{"compound": "gas-phase dissociative electron attachment e⁻ + SiH2(nPr) → SiH2⁻ + nPr", "method": "CCSD(T)//ωB97X-D3(BJ)", "remark": "not checked against measurements", "minimum energy thermochemically required for the reaction at 0 K [eV]": 1.53}